[DFT-PBEsol] orthorhombic PdSb2 (No. 58), ε_[010] = +1.2%, uniaxial: lowest ω_opt(Γ) (< 0 if imaginary) = 68.92 cm⁻¹
[DFT-PBEsol] rhombohedral Cd6BeS7 (No. 160): electron band mass = 0.14 m₀
[DFT (r2SCAN)] tetragonal LaPdZnGe2 (No. 119): lowest ω_opt(Γ) (< 0 if imaginary) = 32.49 cm⁻¹
[hybrid DFT (HSE06)] cubic V3Si, ε_[111] = +0.8%, uniaxial: D(E) averaged from about 0.2 eV below to about 0.2 eV above EF = 1.065 states/eV per atom, energy difference ΔE with respect to the unstrained lattice = 0.649 meV per atom, uniaxial stress σ (positive in tension) = 1.587 GPa
[DFT (r2SCAN)] rhombohedral Mg4ZnS3Se2 (No. 160), (0001) in-plane biaxial strain of -0.5%: unit-cell parameter a = 4.024 Å, c-axis length = 49.76 Å, density = 2.976 g/cm3, average distance from each atom to its closest neighbor = 2.438 Å, shortest S–neighbor distance in the first coordination shell = 2.333 Å, longest S bond length in the first coordination shell = 2.458 Å
[hybrid DFT (HSE06)] YVO4 (I41/amd), +3% shear strain between [001] and [100]: calculated band-gap energy = 4.58 eV; vs lab value: unstrained YVO4 (I41/amd): optical gap = 4.0 eV (absorption edge, approximate)
[rSCAN] cubic Sc6Al2O (No. 225): ΔEf = -1.00 eV atom⁻¹
[DFT-PBEsol] orthorhombic Al3NP2 (No. 44) (remark: doubtful: the gap is so narrow that the bands may be inverted): electron band mass = 0.34 m₀
[DFT-PBEsol] monoclinic K2H2Te (No. 15): volume = 26.1 Å³/atom
[DFT (r2SCAN)] triclinic BeZn3Cd2S4Se2 (No. 1): electron band mass = 0.19 m₀
[DFT-PBEsol] tetragonal AlSb (No. 136): lowest ω_opt(Γ) (< 0 if imaginary) = 11.86 cm⁻¹
[DFT-PBEsol] scrutinyite (PbO2): lowest ω_opt(Γ) (< 0 if imaginary) = 77.73 cm⁻¹
[DFT (r2SCAN)] monoclinic ordered In0.75Ga0.25P (No. 6): ΔEf = -0.39 eV atom⁻¹
[PBEsol+DMFT] Mo4Cr (P-1): calculated band-gap energy = 0.00 eV
[MACE-MPA-0 (machine-learned potential)] orthorhombic Ba2CuO3 (No. 71), (001) in-plane biaxial strain of +0.75%: energy difference ΔE with respect to the unstrained lattice = 0.797 meV per atom, mean in-plane normal stress in the tension-positive convention = 0.957 GPa
[rev-vdW-DF2] orthorhombic SnTe (No. 62), 1 GPa: D(E) averaged from about 0.2 eV below to about 0.2 eV above EF = 0.043 states/eV per atom
[DFT (r2SCAN)] rhombohedral Na2PbSnCl6 (No. 146), ε_[0001] = -3%, uniaxial: volume = 28.3 Å³/atom
[DFT (r2SCAN)] orthorhombic CdZn3SeTe3 (No. 25): total (electronic + ionic) dielectric constant = 10.5
[rVV10] TeOBr2I2 (C2/m), on the lattice of WOBr2I2 (remark: without LO-TO splitting): top zone-centre optical mode = 710 cm⁻¹
[DFT (r2SCAN)] In2Al2AsSb3 (R3m), on the lattice of In2Al2PSb3: D(E) averaged from about 0.2 eV below to about 0.2 eV above EF = 0.025 states/eV per atom
[r2SCAN+D3(BJ)-ATM] orthorhombic NbWAsP (No. 44): D(E) averaged from about 0.2 eV below to about 0.2 eV above EF = 0.394 states/eV per atom, avg. Fermi velocity vF = 4.909 10⁵ m/s
[SevenNet-l3i5 (machine-learned potential)] ZrV2N (P4/nmm) (remark: without LO-TO splitting): top zone-centre optical mode = 538 cm⁻¹
[hybrid DFT (HSE06)] rhombohedral LaScPS (No. 160): calculated band-gap energy = 0.00 eV
[MACE-MPA-0 (machine-learned potential)] Li2CdSnSe4 (I-42m): Γ-point frequency of the computational cell's topmost phonon branch = 336.8 cm⁻¹
[DFT-PBEsol] monoclinic MgZnSn2Se3Te (No. 8): hole effective mass (harmonic mean over directions) = 0.211 m₀, G_Hill = 14.82 GPa, Hill Young's modulus EH = 37.57 GPa, Γ-point frequency of the computational cell's topmost phonon branch = 239.1 cm⁻¹, VRH Poisson's ratio = 0.268, polycrystalline longitudinal elastic wave velocity vl = 2.939 km s⁻¹
[hybrid DFT (HSE06)] tetragonal Be2SnGeP4 (No. 82): calculated band-gap energy = 1.61 eV
[MACE-MPA-0 (machine-learned potential)] orthorhombic Mg2La3ScZr2O2 (No. 69): ΔEf = -1.14 eV atom⁻¹
[DFT (LDA)] orthorhombic PtCu3 (No. 65): lowest ω_opt(Γ) (< 0 if imaginary) = 81.65 cm⁻¹
[PET-OMat-S (machine-learned potential)] CaCu5-type SrPt5 (remark: without LO-TO splitting): top zone-centre optical mode = 199 cm⁻¹
[r2SCAN+D3(BJ)] trigonal HfRuI6 (No. 162), (0001) in-plane biaxial strain of +1.5%: volume = 37.1 Å³/atom
[hybrid DFT (HSE06)] Pb3Sn2Se4Te (R3m), +4.5% shear strain between [0001] and [1-100] (remark: doubtful: the cells may differ in a second way, such as a distortion that only some of them made, so their differences needn't come from the stated change): energy difference ΔE with respect to the unstrained lattice = 5.249 meV per atom, shear stress σs = 1.584 GPa
[DFT-PBEsol] trigonal RuCu2Ag (No. 156) (remark: without LO-TO splitting): top zone-centre optical mode = 248 cm⁻¹